First-principles data

* Hf4AlBi2 [I4/mcm]: r²SCAN bare plasma frequency ω_pl 2.45 eV, rms band velocity at the Fermi level 2.85 ×10⁵ m/s, ρ_0 × λ 26.0 ×10⁻¹⁶ Ω m², smallest principal plasma frequency 2.27 eV, ħω_p (max) 2.78 eV, ρλ along the most favorable axis 20.4 ×10⁻¹⁶ Ω m²
* triclinic NiGa(BO3)2 [P-1, No. 2]: r2SCAN+U elastic modulus c11 447 GPa, elastic modulus c12 139 GPa, elastic modulus c13 95.7 GPa, elastic modulus c22 360 GPa, elastic modulus c23 81.7 GPa, elastic modulus c33 253 GPa
* tetragonal SrHfN2 [I-42d, No. 122]: r²SCAN average Bader charge of Sr 1.49 e, average Bader charge of Hf 2.25 e, average Bader charge of N -1.87 e
* monoclinic TlNpWO6 [C2/m, No. 12]: r²SCAN valence-band effective DOS at 300 K 1.5e+20 cm⁻³, E(VB) − E(VB−1) in the spin channel of the valence-band maximum 0.36 eV, absolute VBM↑–VBM↓ separation 1.52 eV